When ordered Mg$_{0.125}$Zn$_{0.875}$O (space group P3m1, No. 156) is calculated with Boltzmann equation in the hybrid HSE06, the ratio of largest to smallest principal lattice thermal conductivity at 300 K from the phonon Boltzmann equation at the HSE06 level is 1.12, the lowest principal lattice thermal conductivity (LTC) at 300 K from an HSE06 phonon BTE calculation is 33.26 W/(m·K), the average phonon linewidth-to-frequency ratio at 300 K from the Boltzmann transport equation with HSE06 is 0.90 % and the κ$_l$,avg (HSE06, T = 300 K) is 34.6 W/(m·K). When MgV$_4$O$_{10}$ (space group P-1, No. 2) is calculated with Boltzmann equation in the hybrid HSE06 (remark: without scattering by spins), the ratio of largest to smallest principal lattice thermal conductivity at 300 K from the phonon Boltzmann equation at the HSE06 level is 1.50, the lowest principal lattice thermal conductivity (LTC) at 300 K from an HSE06 phonon BTE calculation is 5.44 W/(m·K) and the κ$_l$,avg (HSE06, T = 300 K) is 6.99 W/(m·K).